Calculated properties

Formula; Case; Functional; Remark; Result
Mo(110) slab with a C2H5 adsorbate layer; simulation cell of 1.12 nm² in the surface plane; r2SCAN+rVV10//rev-vdW-DF2; -; "adlayer formation energy per adsorbate at 6.2/nm², with gaseous CH4 and H2 as reference states 0.81 eV; adlayer formation energy per adsorbate at 8.0/nm², with gaseous CH4 and H2 as reference states 1.14 eV; adlayer formation energy per adsorbate at 8.9/nm², with gaseous CH4 and H2 as reference states 1.36 eV"
Si/Ti-terminated (131) surface of C54-type TiSi2 with an adsorbed CH3CH(CH3)O layer (lattice constants a < b < c); simulation cell of 1.11 nm² in the surface plane; optB88-vdW//rev-vdW-DF2; "not checked against measurements; the surface itself rearranges; at best metastable in rev-vdW-DF2; a forced packing, past saturation; may be far too high, as forms that rebuild the surface were set aside"; adlayer energy of formation normalized per adsorbate, 7.2 adsorbates per nm², reference gases CH4, H2O and H2 1.89 eV
adsorbed NH2 layer on Si-terminated h-MoSi2(10-11); simulation cell of 1.07 nm² in the surface plane; r2SCAN+rVV10//rev-vdW-DF2; "not checked against measurements; the surface itself rearranges; may be far too high, as forms that rebuild the surface were set aside"; adlayer formation energy per adsorbate at 16.9/nm², with gaseous NH3 and H2 as reference states -0.20 eV